Calculated properties

At the PET-OMat-S (machine-learned potential) level, Ti3RhAl3Sn2 intermetallic in P-62m, No. 189 shows a shear modulus (Hill average) of 44.87 GPa, a Young's modulus (Hill average) of 117.4 GPa, an elastic constant C11 of 152.6 GPa, an elastic constant C12 of 75.87 GPa, an elastic constant C13 of 76.60 GPa and an elastic constant C33 of 155.1 GPa.
At the DFT (PBEsol) level, NaHHfF6 in P1, No. 1 shows a shear modulus (Hill average) of 9.85 GPa, a Young's modulus (Hill average) of 24.49 GPa, a Poisson's ratio (Hill average) of 0.244, a longitudinal speed of sound in a polycrystal of 2.615 km/s and a transverse speed of sound in a polycrystal of 1.522 km/s.
According to DFT (PBEsol), LuTaS4 (lutetium tantalum sulfide) in C2/c, No. 15 has a shear modulus (Hill average) of 38.48 GPa, a Young's modulus (Hill average) of 100.3 GPa, a Poisson's ratio (Hill average) of 0.303, a longitudinal speed of sound in a polycrystal of 4.532 km/s and a transverse speed of sound in a polycrystal of 2.411 km/s.
At the PET-OMAD-S+D3(BJ) (machine-learned potential) level, Cd2Be3S2Te3 in R3m, No. 160 shows a shear modulus (Hill average) of 23.03 GPa, a Young's modulus (Hill average) of 61.27 GPa, an elastic constant C11 of 85.96 GPa, an elastic constant C12 of 40.82 GPa, an elastic constant C13 of 41.20 GPa and an elastic constant C33 of 133.5 GPa.
At the PET-OMat-S (machine-learned potential) level, CaYNi2 intermetallic in P4/mmm, No. 123 shows a shear modulus (Hill average) of 26.85 GPa, a Young's modulus (Hill average) of 69.89 GPa, an elastic constant C11 of 100.0 GPa, an elastic constant C12 of 37.17 GPa, an elastic constant C13 of 37.17 GPa and an elastic constant C33 of 105.7 GPa.
According to PET-OMat-S (machine-learned potential), Sr7CaAs4 (strontium calcium arsenide) in C2/m, No. 12 has a shear modulus (Hill average) of 22.22 GPa, a Young's modulus (Hill average) of 52.20 GPa, a highest zone-centre vibration of the computed cell of 199.6 cm⁻¹, an energy of mixing from Sr2As and Ca2As in the I4/mmm structure of -7.697 meV/atom, a Poisson's ratio (Hill average) of 0.175 and a longitudinal speed of sound in a polycrystal of 3.743 km/s.
At the MACE-MPA-0 (machine-learned potential) level, Ca2NbO3 (calcium niobium oxide) in C2/m, No. 12 shows a shear modulus (Hill average) of 79.17 GPa, a Young's modulus (Hill average) of 202.8 GPa, an elastic constant C11 of 245.4 GPa, an elastic constant C12 of 95.76 GPa, an elastic constant C13 of 108.7 GPa and an elastic constant C33 of 272.2 GPa.
According to PET-OMAD-S (machine-learned potential), Ta2NbWS6 (tantalum niobium tungsten sulfide) in R3, No. 146 has a shear modulus (Hill average) of 79.62 GPa, a Young's modulus (Hill average) of 202.0 GPa, an elastic constant C11 of 199.2 GPa, an elastic constant C12 of 93.91 GPa, an elastic constant C13 of 116.2 GPa and an elastic constant C33 of 287.9 GPa.
According to PET-OMat-S (machine-learned potential), Pd7Cu intermetallic in Fm-3m, No. 225 has a shear modulus (Hill average) of 38.58 GPa, a Young's modulus (Hill average) of 106.6 GPa, an elastic constant C11 of 174.0 GPa, an elastic constant C12 of 137.4 GPa, an elastic constant C44 of 63.19 GPa and a Poisson's ratio (Hill average) of 0.381.
At the PET-OMAD-S (machine-learned potential) level, LiYPtSn intermetallic in F-43m, No. 216 shows a shear modulus (Hill average) of 45.10 GPa, a Young's modulus (Hill average) of 117.2 GPa, an elastic constant C11 of 134.1 GPa, an elastic constant C12 of 79.19 GPa, an elastic constant C44 of 62.88 GPa and a Poisson's ratio (Hill average) of 0.300.
According to PET-OMAD-S (machine-learned potential), half-Heusler ZrIrAs in F-43m has a shear modulus (Hill average) of 46.92 GPa, a Young's modulus (Hill average) of 127.6 GPa, an elastic constant C11 of 198.2 GPa, an elastic constant C12 of 128.0 GPa, an elastic constant C44 of 56.98 GPa and a Poisson's ratio (Hill average) of 0.359.
At the SevenNet-l3i5 (machine-learned potential) level, VPd2Cu intermetallic in P4/mmm, No. 123 shows a shear modulus (Hill average) of 43.88 GPa, a Young's modulus (Hill average) of 119.0 GPa, an elastic constant C11 of 252.0 GPa, an elastic constant C12 of 98.99 GPa, an elastic constant C13 of 106.5 GPa and an elastic constant C33 of 152.0 GPa.